| compound | space group | theory | remark | formation enthalpy [eV per atom] | experiment |
|---|---|---|---|---|---|
| In3Ga2P5 | R-3m | MACE-MPA-0 (machine-learned potential) | - | -0.02 | - |
| NbS₂ (niobium disulfide) | Pa3̄, No. 205 | r2SCAN meta-GGA | doubtful: it includes the strain energy of another functional's geometry | -0.82 | NbS2 (phase not stated): formation enthalpy -356 kJ/mol (298.15 K) |
| Nb₄CrFe₃ | P4/mmm, No. 123 | PET-OMat-S (machine-learned potential) | - | -0.01 | - |
| FeZnSn₂O₆ | R3, No. 146 | r2SCAN meta-GGA | - | -1.66 | - |